First-principles data

CuInSiO4 (Imma) by HSE → calculated band-gap energy 1.59 eV